Calculated properties

Task: estimate the HSE06 on r2SCAN geometries result for the 36 Ga atoms in amorphous multicomponent oxide with In, Ga and Zn cations in a mole ratio of 1:3:2 (melt-quench model no. 5, without defects) (remark: such values missed their lab check; a learned potential made the glass).
Answer: mean size of the quadrupole coupling C_Q of ⁷¹Ga (over all) 15.4 MHz, mean size of the quadrupole coupling C_Q of ⁷¹Ga (over the 28 bonded to 4 O) 16.1 MHz and mean size of the quadrupole coupling C_Q of ⁷¹Ga (over the 7 bonded to 5 O) 13.6 MHz

Task: estimate the r2SCAN molecular dynamics result for the recoil ejection of Cl from the surface of (100)-oriented copper with 3.9 × 10¹⁴ chlorine atoms/cm² added to its bare surface (Cl recoil perpendicular to and away from the surface, outermost site, 4 Cl–Cu surface bonds, cell area 1.01 nm², 0 K) (remark: this method missed its lab check on differences between elements' cohesive energies; the fragment may still share charge with the slab where its flight was stopped).
Answer: threshold recoil energy 3.63 eV and ratio of the threshold recoil energy to the frozen-atom removal energy 1.04

Q: What does RPBE//rev-vdW-DF2 give for the reaction Mo(CH3)Cl3* → MoCl3* + CH3* on Mo(111) (remark: this method puts whole depositions too far uphill)?
A: The reaction energy (each species adsorbed separately) is -0.97 eV.

Task: estimate the r2SCAN meta-GGA result for a Ga atom (bonded to 4 O; 3.27 Å from the defect) at an O vacancy holding one H (charge -1; as H on metal; the missing O was bonded to 2 Ga and 1 Zn; nearest metals Ga at 1.9 Å, Zn at 1.9 Å, Ga at 2.4 Å, Zn at 3.2 Å and Ga at 3.3 Å) in amorphous Ga-Zn-O with Ga:Zn = 1:1 (remark: such values missed their lab check; a learned potential made the glass; metals trap two of the electrons, and in HSE06 such forms are almost never as stable as charge +1).
Answer: quadrupole coupling C_Q of ⁷¹Ga 13.6 MHz and field-gradient asymmetry η 0.23

Q: What does r2SCAN+rVV10 give for the etch step (*N)2(*NH)Si(NH2) + FNO(g) → (*N)2(*NH)SiF + NH2(NO)(g) (FNO replacing NH2) on β-phase Si₃N₄(0001) with mixed surface termination, 6.0 NH₂ plus 6.0 NH per nm² (A = 1.50 nm² per surface cell)?
A: The Bader charge of the reacting Si atom at the transition state is 3.23 e and the Bader charge of the reacting F atom at the transition state is -0.78 e.

Task: estimate the r2SCAN+rVV10 result for Ni substituting for Si at the coincidence interface of Pnma NiSi(010) with two sheets of graphene (substituting on the most compressed Si site, one antisite atom per 1.13 nm², matched at 4:21 surface cells, rotated by 12.6°, graphene strained by 2.4% and 1%) (remark: not checked against measurements; an idealized interface, with no sites tried inside the graphene).
Answer: segregation energy from a substitutional site in bulk NiSi (negative if bound) 0.15 eV

Task: estimate the B3LYP-D4/C-PCM result for the second intermediate in the aqueous cleavage of the Si-O bond of SiF3-OSi(NH2)3 (a cluster model of silicon oxynitride) by HF with H3O⁺ (3 further explicit waters, etchant at 1 mol/L, its parts already together, associative path; at this point: adduct).
Answer: Si-O distance (bond to the leaving group) 1.753 Å

Task: estimate the r2SCAN+rVV10 result for one Ar atom in SiO₂ (amorphous, densified) (at the transition state in the bottleneck of one simulation cell, within a ring of 8 Si and 8 O, centered 1.9 Å from the nearest atom of the unperturbed glass, shortest contact Ar···O 2.49 Å) (remark: the glass is a bond-switching model).
Answer: Bader charge of Ar -0.01 e, largest displacement of an atom of the glass 0.64 Å and strain energy of the glass 0.78 eV

Task: estimate the HSE06 ΔSCF on r2SCAN+rVV10 geometries result for an F atom (bonded to S, and to Hf of the surface) of intact adsorbed SF6 on bare (-111) surface of monoclinic HfO₂ (adsorbed at a surface density of 0.76 × 10¹⁴ per cm²) (remark: its lab check passed, but had no case like this; less sure, as electrons probably drifted into a level that the hole pulls down).
Answer: core-level F 1s binding energy (from the vacuum level of the adsorbate-free surface, calibrated to one measured line) 694.21 eV

Q: What does PBEsol ΔSCF on r2SCAN+rVV10 geometries give for a surface Ru atom (bonded to O and 9 Ru, and to N of the adsorbate; 1.0 Å below the adsorbate-free surface's top heavy atom) beside intact adsorbed NH2 on O(2×2)/Ru(0001) surface with hcp-site O at 1/4 ML coverage (adsorbed at a surface density of 0.99 × 10¹⁴ per cm²)?
A: The core-level Ru 3d5/2 binding energy (from the Fermi level, calibrated to one measured line) is 280.18 eV and the core-level Ru 3d5/2 binding-energy shift (relative to the substrate's own line) is 0.18 eV.

Task: estimate the PBEsol + dilute-defect thermodynamics result for a Ni interstitial in Al₃Ni₂ (P-3m1) (remark: not checked against measurements).
Answer: effective formation energy at low temperature (stoichiometric crystal) 0.57 eV

Task: estimate the r2SCAN on r2SCAN+rVV10 geometries result for Mg in place of Al paired with O in place of N at the 180° domain wall on (10-10) in wurtzite AlN (the zigzag inversion boundary IDB*, charge 0, defect at (0.333, 0.667, 0) and (0.333, 0.667, -0.5) of the non-polar parent's cell, one defect per 93 Å² of wall, wall moving held flat) (remark: not checked against measurements).
Answer: barrier for the wall to step through the defect (easier direction) 3.062 eV, barrier for the wall to step through the defect (harder direction) 3.227 eV, highest overall climb for the wall to pass the defect (easier direction) 3.289 eV, highest overall climb for the wall to pass the defect (harder direction) 3.718 eV and barrier for the same area of wall without the defect 3.110 eV

Task: estimate the CCSD(T)//ωB97X-D3(BJ) result for the gas-phase dissociative ionization e⁻ + SiCpMe → SiCp + CH3⁺ + 2 e⁻ (remark: not checked against measurements).
Answer: thermochemical threshold energy at 0 K 12.76 eV

Q: What does r2SCAN-D4//ωB97X-D3(BJ) give for the gas-phase dissociative ionization e⁻ + C2H3F → C2H3 + F⁺ + 2 e⁻ (parent molecule: fluoroethylene)?
A: The thermochemical threshold energy at 0 K is 22.71 eV.

Task: estimate the HSE06-D3(BJ)//r2SCAN+rVV10 result for the reaction SiH2CH3* → SiH2* + CH3* (decomposition of an adsorbed fragment; the group's CH3 moves to a surface Si atom that is three or more bonds from its site, and its Si atom bonds to a surface Ge atom that is two bonds from its site) at the two atoms of one dimer (Si-SiH2CH3 and Si-H) on otherwise adsorbate-free Si₀.₅Ge₀.₅(001) 2×1 surface, epitaxially strained to Si (−2.0%) (lateral cell area of 2.36 nm²) (remark: not checked against measurements; a state with two lone dangling bonds may have a lower, spin-polarized form; one random arrangement of the alloy).
Answer: reaction energy -0.16 eV

Q: What does HSE06 on r2SCAN+rVV10 geometries give for a free-standing ZrO₂ slab (parent phase: polar orthorhombic Pca21, orientation: (101), cation layers: 8) (c as polar axis, both surfaces NH-substituted (3 NH for 3 O per 37 Å² on each), P+ and P− faces as cut) (remark: not checked against measurements; the film left that phase as it relaxed, and what it became depends on the search; sensitive to the arrangement of H)?
A: The vacuum level at the polarization's positive face minus that at its negative face is 0.00 eV.